First-principles data

gaseous La(OH)(OEt)2⁻, doublet, anion of: diethoxo(hydroxo)lanthanum by ωB97X-D3(BJ) -> charge on the La atom from Hirshfeld population analysis (HPA) 0.27 e, OH group charge (Hirshfeld) -0.40 e, Hirshfeld charge per OEt group -0.43 e, Hirshfeld atomic spin population of lanthanum 0.95, Hirshfeld spin density on the hydroxide ligand 0.01, Hirshfeld spin population on each ethoxo ligand 0.02
gaseous La(NCO)3⁺, doublet, cation of: tris(isocyanato)lanthanum by ωB97X-D3(BJ) -> charge on the La atom from Hirshfeld population analysis (HPA) 1.41 e, least positive Hirshfeld charge on one isocyanato ligand -0.29 e, most positive Hirshfeld charge on one isocyanato ligand -0.06 e, Hirshfeld atomic spin population of lanthanum -0.01, lowest Hirshfeld spin population on one isocyanato ligand 0.00, highest Hirshfeld spin population on one isocyanato ligand 0.50
gaseous La(NH2)(OEt)2⁻, doublet, anion of: amidodiethoxolanthanum by ωB97X-D3(BJ) -> charge on the La atom from Hirshfeld population analysis (HPA) 0.25 e, net charge on the amido ligand from Hirshfeld population analysis -0.39 e, Hirshfeld charge per OEt group -0.43 e, Hirshfeld atomic spin population of lanthanum 0.95, Hirshfeld spin density on the amido ligand 0.01, Hirshfeld spin population on each ethoxo ligand 0.02